We ran DFT (r2SCAN) on YHfRh (Pnma) and found that its partial DOS of Y 4d states at E_F per eV and Y atom is 0.74, its partial DOS of Hf 5d states at E_F per eV and Hf atom is 0.96 and its partial DOS of Rh 4d states at E_F per eV and Rh atom is 0.22.
We ran hybrid DFT (HSE06) on CoKRb₂F₆ (C2/m) and found that its calculated energy band gap is 4.20 eV.
We ran DFT (r2SCAN) on La2Rh4SnP3 (P-4m2) and found that its ω_p is 3.52 eV, its v_F,rms is 3.51 ×10⁵ m/s, its electrical resistivity times electron MFP is 14.9 ×10⁻¹⁶ Ω m², its lowest plasma frequency ω_p is 2.85 eV, its maximum plasma frequency is 3.80 eV and its resistivity–mean free path product along the best axis is 13.0 ×10⁻¹⁶ Ω m².
We ran hybrid DFT (HSE06) on Cu₂LiO₂ (Pnma) and found that its calculated energy band gap is 2.37 eV.
When Zn₃PtBa₂ (Fmmm) is calculated with DFT (r2SCAN), the elastic stiffness C44 is 9.5 GPa, the elastic stiffness C55 is 11.2 GPa and the elastic stiffness C66 is 10.7 GPa.
We ran DFT (r2SCAN) on AuNi₄La₂Si₃ (P4̄m2) and found that its spectral width of the hyperbolic regime is 0.00 eV and its average interband dielectric loss factor ε″ over the 800–2500 nm band is 30.
We ran hybrid DFT (HSE06) on Y2Fe2O7 (Fd-3m) and found that its size of the largest magnetic moment inside any iron atomic sphere is 3.66 Bohr magnetons.
When AlNi₆Co (P4/mmm) is calculated with DFT (r2SCAN), the magnetic moment per atom is 0.66 μB per atom.